{"formula": "InNbOF4", "sg": "P21/c", "xc": "r2SCAN+rVV10", "E_f [eV per atom]": -2.88}
{"formula": "Cr2(CN2)3", "sg": "R-3c", "xc": "HSE06", "calculated band-gap energy [eV]": 3.00}
{"formula": "Cs2BeMnCl6", "sg": "Fm-3m", "xc": "r2SCAN+rVV10", "net magnetic moment μ [Bohr magnetons per atom]": 0.00}
{"formula": "Mg3In2N4", "sg": "C2", "xc": "r²SCAN", "lowest hole effective mass in any crystal direction [m_0]": 1.22, "highest hole effective mass in any crystal direction [m_0]": 2.20, "DOS effective mass m_d* for holes [m_0]": 2.57, "vertical energy spacing from the valence band edge to the next band below [eV]": 0.07, "minimum energy spacing between the highest and second-highest valence bands near the band edge [eV]": 0.00, "abs(E_v↑ − E_v↓) [eV]": 0.00}
{"formula": "LuBiMoO6", "sg": "Pca21", "xc": "r²SCAN", "high-frequency relative permittivity": 5.06, "minimum optical phonon frequency at q = 0 [cm^-1]": 42, "ω_max(Γ) with LO–TO splitting [cm^-1]": 909, "mean polar phonon frequency [cm^-1]": 105}
{"formula": "rock-salt TlCl", "sg": "Fm-3m", "expt.": "TlCl (CsCl type, Pm-3m): zone-centre TO phonon = 7.5 meV (4 K)", "xc": "r2SCAN+rVV10", "remark": "without LO-TO splitting", "ω_max(Γ) [cm^-1]": 85}
{"formula": "TiFeOsSi", "sg": "P4/nmm", "xc": "HSE06", "calculated band-gap energy [eV]": 0.96}
{"formula": "SrTh2N2F4", "sg": "I4/mmm", "xc": "r²SCAN", "calculated band-gap energy [eV]": 3.22}
{"formula": "YAgS2", "sg": "Pnma", "xc": "r2SCAN with independent particles and HSE06's gap, where absorption reaches 1 per μm", "photon energy at α = 1 × 10⁴ cm⁻¹ [eV]": 3.31}
{"formula": "V2Mo2O11", "sg": "C2/m", "xc": "r²SCAN", "high-frequency relative permittivity": 6.06}
{"formula": "Na2Pt2B", "sg": "P4/mbm", "xc": "r2SCAN, for the best-conducting or the mean polarisation", "lowest plasmon resonance energy (max-conductivity or avg. polarization) [eV]": 1.06}
{"formula": "Sc2Ge2O7", "sg": "P41212", "xc": "HSE06", "calculated minimum direct band gap [eV]": 5.93}